Calculated properties

According to HSE06, KB3S5 (No. 1) (uniaxially strained by +1.2% along [010]) has an average lateral strain of -0.224 %.
According to r2SCAN+rVV10, RuAlCl6 (No. 166) (uniaxially strained by +1% along [0001]) (remark: not the ground state) has an average lateral strain of -0.224 %.
At the r2SCAN level, Na2GeMoN4 (I-4) (+0.8% uniaxial strain along [001]) shows an average lateral strain of -0.284 %.
According to r2SCAN, CaMn2P2 (P-3m1) (+1.5% uniaxial strain along [0001]) has an average lateral strain of -0.314 %.
According to HSE06+D3, Zr2PtS6 (No. 164) (uniaxially strained by +1% along [1-100]) has an average lateral strain of -0.201 %.
At the r2SCAN+D3(BJ) level, 1T-VSe2 (No. 164) (uniaxially strained by -1% along [0001]) shows an average lateral strain of 0.140 %.
At the r2SCAN level, LuNi2B2C (I4/mmm) (+1% uniaxial strain along [001]) shows an average lateral strain of -0.258 %.
According to HSE06+D3, 1T-HfSe2 (P-3m1) (+1.6% uniaxial strain along [1-100]) has an average lateral strain of -0.278 %.